DFT results

formula & symmetry & system & method & remark & result \\
\hline
amorphous In-Ga oxide (In:Ga = 1:2) & - & O atom (bonded to 1 In and 2 Ga; 3.34 Å from the defect) at interstitial H (charge +1; as a hydroxyl; nearest metals Ga at 2.4 Å, Ga at 2.5 Å, In at 2.6 Å, In at 2.9 Å and In at 3.1 Å) & r2SCAN meta-GGA & not checked against measurements; a learned potential made the glass; without the cell's charged background, about 0.2 eV higher per unit of positive charge; with the core hole its sign may differ & initial-state ΔBE(O 1s) vs. the O mean in the defect-free film 0.05 eV; change in the atom's initial-state O 1s binding energy on introducing the defect 0.16 eV \\
Gd in place of Hf paired with a vacancy of O at the 180° domain wall on (010) in polar orthorhombic (Pca21) Hf0.5Zr0.5O2 & - & with the tetragonal pattern reversed and the polar layers in register, which is locally Pbca, cations ordered in planes that alternate along c, charge +1, defect at (0, 0, 0) and (0.25, -0.25, -0.25) of the non-polar parent's cell, 3-fold O site, one defect per 53 Å² of wall, wall moving with oxygen crossing the cation plane & PBEsol on r²SCAN+rVV10 geometries & not checked against measurements; the defect partly reverses its neighbours; the defect changes its form as the wall passes; a layer can be half reversed, so the wall's places are only nominal; the defect's form is only metastable; a well on the path isn't counted; uncorrected for its images' field, which can attract the wall & activation energy of the single wall step that crosses the defect, taken in the easier direction 0.963 eV; activation energy for the domain wall to step through the defect (harder direction) 1.180 eV; largest overall uphill energy for the domain wall to get past the defect, easier of the two directions 1.221 eV; overall DW propagation barrier across the defect site (harder direction) 1.435 eV \\
CuAu-I AlGaAs$_2$ & - & S replacing As (SAs), ordered alloy, chemical potentials referenced to the elemental phases & r²SCAN with HSE06 band edges & not checked against measurements & defect formation enthalpy with the Fermi energy at midgap -0.35 eV; lowest-formation-energy charge state at midgap 1 e \\
Cu & Fm-3m & Ti-O pair (Ti on Cu's site and interstitial O), 108-site supercell, 1.81 Å apart, sharing 3 host neighbours, O beside 3 Cu & r2SCAN meta-GGA & not checked against measurements & E$_{bind}$ (> 0 attractive, < 0 repulsive) 1.056 eV \\
polar orthorhombic (Pca21) Hf$_{0.5}$Zr$_{0.5}$O$_2$ with B on 6.25% of the cation sites and compensating vacancies on 1.56% of the O sites & - & zero stress, single Hf$_{15}$Zr$_{15}$B$_2$O$_{63}$ SQS, homogeneous polarization switching via Pbcm, O ions crossing the cation planes & r2SCAN meta-GGA & not checked against measurements & activation barrier for ferroelectric switching 235.9 meV per formula unit; ΔE(reversed − initial), same dopant site occupancy 18.0 meV per formula unit; P$_{sp}$ (half the switching charge along c) 75.9 μC/cm² \\
amorphous TiO$_2$ with 4.1 OH per 100 Å² of surface & - & reaction O-H* + Ru(EtCp)2 → O-Ru(EtCp)* + EtCpH (Ru(EtCp)2 = bis(ethylcyclopentadienyl)ruthenium) at a full inhibitor layer of aniline (bound by aniline + OH* → C6H6N* + H2O; 2.7 per nm²), less one molecule per cell,, 1.46 nm² supercell & HSE06-D3(BJ)//r²SCAN+rVV10 & not checked against measurements; one patch of a glass that a learned potential made; the separated products may be too high & reaction energy from the separated reactants to the separated products 0.57 eV \\
a-Si$_3$N$_4$ slab terminated by NH$_2$ (4.3 nm⁻²) and NH (4.3 nm⁻²) & - & RuO4 adsorbed on a full inhibitor layer of acetic acid (bound by AcOH + NH2* → C2H3O2* + NH3; 4.3 per nm²), less one molecule per cell,, 1.16 nm² surface unit cell, gas-phase pressure of 10 Pa & transition-state theory on optB88-vdW//r²SCAN+rVV10 & not checked against measurements; one patch of a glass that a learned potential made; the slab has a lower form; with estimated vibrations & common logarithm of the fraction of sites occupied by the intact molecule at equilibrium at 250 °C, disregarding reactions -5.0 \\
amorphous Al$_2$O$_3$ sandwiched between two W(110) electrodes & - & Al atom (bonded to 3 O at 1.82 to 1.95 Å and 4 W at 2.71 to 3.21 Å; 2.2 Å into the amorphous Al2O3 from the electrode's outer plane) in a stack & LAK ΔSCF on r²SCAN geometries & atoms' shifts narrowly missed their lab check; one small model of the interface; the stack has a lower, rebuilt form; the shift's zero is unsure by a few tenths of an eV; the frozen core made Al's shifts 12% off in test molecules & E$_B$ − ⟨E$_B$⟩ for Al 2p (average taken in amorphous Al$_2$O$_3$, 3–5.5 Å from the metal) -1.90 eV \\
formation of the OH⁻ fragment ion from gas-phase SnF(OH)⁻ by neutral loss of SnF & - & - & ωB97M-V//ωB97X-D3(BJ) & not checked against measurements & ΔE$_{diss}$(0 K) 3.15 eV \\
gas-phase ligand exchange between SiCl(CH$_3$)$_3$ and BH$_3$ to form SiH(CH$_3$)$_3$ and BH$_2$Cl & - & - & PW6B95-D3(BJ)//ωB97X-D3(BJ) & not checked against measurements & enthalpy of activation at 298 K (singlet pathway, from separated reactants) 37.5 kJ mol⁻¹ \\
NiSi (nickel monosilicide) & No. 62 & freestanding 1.84-nm-thick (010)-oriented thin film, 11-atomic-layer slab, ordered F adsorption on the top side at a coverage of 3.5 × 10¹⁴ atoms/cm² & RPBE on rescaled r²SCAN geometries & this method missed its lab check on elements' work functions & (Φ$_{top}$ + Φ$_{bottom}$)/2 4.91 eV \\
zinc-blende-type AlN alloyed with Lu at a cation fraction of 41.7% & - & σ = 0, single SQS configuration, Al$_{28}$Lu$_{20}$N$_{48}$ & HSE06 on r²SCAN+rVV10 geometries & this method missed its lab check & computed band gap (counting any defect levels) 3.71 eV \\
monoclinic ZrO2 & P21/c & Ge on Zr's site, in its lowest form at each charge & HSE06 hybrid DFT & not checked against measurements & trace of the relaxation volume tensor for q = +1, E$_F$ at the VBM -3.4 Å^3; relaxation volume in charge state +1 with the Fermi level at the conduction band minimum -4.0 Å^3 \\
non-crystalline In–Ga–Zn oxide with [In]:[Ga]:[Zn] = 5:1:3 & - & O atom (bonded to 2 In, 1 Ga and 1 Zn; 2.82 Å from the defect) at an O vacancy holding two H (charge +2; as one H on metal and a hydroxyl; the missing O was bonded to 3 In and 1 Ga; nearest metals Ga at 1.8 Å, In at 2.3 Å, In at 2.3 Å, In at 2.3 Å and In at 3.5 Å) & LAK on r²SCAN geometries & such values missed their lab check; a learned potential made the glass & nuclear quadrupole coupling constant C_Q of ¹⁷O 2.13 MHz \\
the reaction AlCl2I* → AlCl2* + I* on Al-terminated θ-CuAl2(001) & - & - & harmonic transition-state theory on RPBE//rev-vdW-DF2 & - & log10 k$_{fwd}$ (s⁻¹) at 200 °C 9.2; log10 k$_{fwd}$ (s⁻¹) at 300 °C 9.8; log10 k$_{fwd}$ (s⁻¹) at 400 °C 10.2; log₁₀(k_−1/s⁻¹), reverse step, per site with θ = 1 for each reacting adsorbate, T = 300 °C 10.1; log10 of the fraction of gas-phase collisions with the surface that lead to reaction at 300 °C 0.0 \\
acetic acid adsorbed on Si(100)-(2×1), with one OH and one H on each dimer, and every OH on the same side of the row & - & undissociated, 0.85 molecules/nm² & ωB97M-V//r²SCAN+rVV10 & not checked against measurements; at best metastable, as a reacted form is lower in r2SCAN+rVV10 & E$_{ads}$ (negative for stable adsorption) -0.77 eV \\
reaction Rh(cod)(Cp)* → Rh(cod)* + (Cp)* on Rh(111) precovered with 5.1 O per nm² & - & 1.57 nm² cell, cod: 1,5-cyclooctadiene & harmonic transition-state theory on optB88-vdW//rev-vdW-DF2 & the same calculation in rev-vdW-DF2 missed its lab check on clean surfaces' barriers; any barrier to entering the layer is left out; the saddle is mainly another motion than the bond's breaking; may be too fast, as any rise to the separated fragments isn't counted & log10(reaction probability per collision from the gas) at 300 °C, site blocking by the layer ignored 0.0 \\
appearance of I⁺ from gaseous TiI4 under electron impact (co-products: TiI3 + 2 e⁻) & - & - & PBE0-D3(BJ)//ωB97X-D3(BJ) & not checked against measurements; includes a large, rough spin-orbit shift & thermodynamic threshold energy at 0 K 12.80 eV \\
isolated F⁰–Hg⁰ atom pair & - & spin-polarized (unrestricted), lowest state found & scalar-relativistic r²SCAN & - & N↑ − N↓ at 0.25 Å separation 1; N↑ − N↓ at 0.3 Å separation 1; N↑ − N↓ at 0.35 Å separation 1; N↑ − N↓ at 0.4 Å separation 1; N↑ − N↓ at 0.45 Å separation 1; N↑ − N↓ at 0.5 Å separation 1 \\
tetragonal hafnium oxide & - & Nb replacing Hf (NbHf) & r²SCAN with HSE06 band edges & such peaks were too low in GaN; this method missed its lab check on levels & luminescence peak if a centre of charge 0 captures a hole radiatively 3.08 eV \\
Pnma Rh2Si(010) with one adsorbed H atom per cell & - & 80 Å² surface supercell & r2SCAN meta-GGA & - & average Rh–H bond length between deposited atoms and the substrate 1.87 angstrom \\
the reaction CH3CHCHC* → CH2CHCHC* + H* on N/Ti-terminated TiN(100) & - & - & harmonic transition-state theory on optB88-vdW//rev-vdW-DF2 & the same calculation in rev-vdW-DF2 missed its lab check on barriers & log10 k$_{fwd}$ (s⁻¹) at 200 °C 0.0; log10 k$_{fwd}$ (s⁻¹) at 300 °C 2.2; log10 k$_{fwd}$ (s⁻¹) at 400 °C 3.7; log₁₀(k_−1/s⁻¹), reverse step, per site with θ = 1 for each reacting adsorbate, T = 300 °C 6.4 \\
gas-phase reaction SiHCl3 + HF → SiFCl3 + H2 & - & - & r²SCAN-D4//PBE0-D3(BJ) & - & reaction enthalpy ΔH$_r$ at T = 298 K -133.1 kJ mol⁻¹ \\
the reaction Si2H6* → 2 SiH3* on Mo(110) precovered with 7.1 F per nm² & - & 1.12 nm² cell & harmonic transition-state theory on rev-vdW-DF2 & this method missed its lab check on clean surfaces' barriers; the layer rearranges into a higher form than its reference, and a lower one may exist; an adsorbed state may be short-lived; further bonds break past the saddle & log₁₀(k_−1/s⁻¹), reverse step, per site with θ = 1 for each reacting adsorbate, T = 300 °C 3.1 \\
rutile GeO2 & P42/mnm & interstitial As & DD-RSH-CAM + a hydrogenic model with r²SCAN's band mass & a lower state may be missing; the host's gap may be too wide; this method missed its lab check & (0/+) level relative to the valence band maximum 5.21 eV; (0/+) level's depth below the conduction band minimum 0.02 eV \\
an interstitial O2 molecule in amorphous In-Ga-Zn oxide (In:Ga:Zn = 4:2:3) & - & at a site beside a void where it rests at charge 0 as a triplet O2 molecule, with O bonded to Zn at 2.35 Å, and O bonded to Zn at 2.41 Å & DD-PBE0 & a learned potential made the glass; not checked against measurements, and a related check on crystals missed; one site in one model & correlation energy U 0.71 eV \\
an adlayer of OH on Si-terminated tetragonal MoSi2(112) & - & 1.24 nm² cell & rev-vdW-DF2 & the surface itself rearranges; at best metastable in rev-vdW-DF2 & work function at a coverage of 14.5 per nm² 4.25 eV; average QTAIM (Bader) charge per adsorbate at 14.5 nm⁻² -0.81 e; work function at a coverage of 19.4 per nm² 3.88 eV; average QTAIM (Bader) charge per adsorbate at 19.4 nm⁻² -0.81 e \\
monoclinic (P21/c) HfO2 with Al on 6.25% of the cation sites and compensating vacancies on 1.56% of the O sites & - & clamped to the polar phase's (111) plane at 0% biaxial strain, in its own lowest orientation, one quasi-random Hf30Al2O63 cell & r2SCAN meta-GGA & not checked against measurements; the monoclinic phase is strongly distorted & pseudocubic lattice parameter, shortest axis 5.035 angstrom; middle pseudocubic lattice parameter 5.157 angstrom; pseudocubic long-axis length 5.398 angstrom \\
AlSb (aluminum antimonide) & - & Cl in an interstitial position (Cl$_{i}$) & DD-RSH-CAM & a lower state may be missing; not converged with the cell's size; spin-orbit coupling matters here, and is left out; this method missed its lab check & (-/+) level relative to the valence band maximum 0.53 eV; (-/+) level's depth below the conduction band minimum 1.26 eV \\
deposition reaction W(CH$_3$)$_6$ + Si$_2$H$_6$ → WSi$_2$ + 3 H$_2$ + 6 CH$_3$ (solid WSi$_2$, all other species gaseous) & - & - & ωB97M-V with measured sublimation enthalpies and rev-vdW-DF2's formation energy of the solid & this method missed its lab check & change in enthalpy on reaction, ΔH, at 298 K 4.86 eV \\
bond scission in Si$_3$H$_8$* to give SiH$_3$SiH$_2$* and SiH$_3$* on ZrSi$_2$(021) with Si termination (axis convention c < a < b) & - & - & RPBE//rev-vdW-DF2 & not checked against measurements; a pose with a barely broken bond is lower & reaction energy with each species adsorbed separately -1.59 eV \\
Cl* on clean β-Mo$_2$N(001) & - & surface coverage 0.69 /nm² & vdW-DF2 & the surface is metastable, as it has a lower form; a bond of the surface opens & d$_{min}$(Cl_ads-Mo_surf) 2.61 angstrom \\